Task: estimate the r2SCAN result for CsPbInCl₆ (P312, no. 149).
Answer: E_f -1.6 eV atom⁻¹

Task: estimate the PBEsol result for HfTiMoCu (P4mm).
Answer: E_f -0.1 eV atom⁻¹

Q: What does PBEsol give for Mg₂AuAg (Fm3̄m, no. 225)?
A: The E_f is -0.4 eV atom⁻¹.

Task: estimate the PBEsol+D3(BJ) result for CaZnO₂ (P3₁21, no. 152) (remark: doubtful: it includes the strain energy of another functional's geometry).
Answer: E_f -2.3 eV atom⁻¹

Task: estimate the HSE06 result for Ir₄BiSb₃Se₄ (R3, no. 146).
Answer: E_f -0.6 eV atom⁻¹

Task: estimate the r2SCAN result for Ba2NiCu (R3m).
Answer: E_f 0.0 eV atom⁻¹

Q: What does PET-OMAD-S (machine-learned potential) give for NbW4S10 (Cm) (remark: doubtful: it includes the strain energy of another functional's geometry)?
A: The E_f is -1.0 eV atom⁻¹.

Q: What does SG4 give for Si4CGe3 (I-42m) (remark: doubtful: it includes the strain energy of another functional's geometry)?
A: The E_f is 0.1 eV atom⁻¹.

Task: estimate the PBEsol result for Mn₃FeB₄ (Pm, no. 6).
Answer: E_f -0.5 eV atom⁻¹

Task: estimate the PBEsol result for Cu₄As (I4/m, no. 87).
Answer: E_f 0.0 eV atom⁻¹

Task: estimate the PBEsol result for InB₃N₄ (P3m1, no. 156).
Answer: E_f -0.4 eV atom⁻¹

Q: What does PBEsol give for KRb₂Ag₃O₆ (P2/m, no. 10)?
A: The E_f is -0.7 eV atom⁻¹.